Simulation summary

HSEsol gives Sb<sub>3</sub>AuO<sub>6</sub> (P2/m) a calculated minimum direct energy gap of 1.720 eV.